Calculated properties

According to DD-PBE0 on HSE06 geometries, substitutional Ru on the Zr site (Ru(Zr)) in monoclinic ZrO₂ [P2₁/c, monoclinic] (charge +1, spin 3/2, about C1 symmetry, nucleus: Zr with 7 O at 2.04 to 2.25 Å, 3.2 Å from the atom with the most spin) has a local spin population from Voronoi analysis of 0.002 electrons.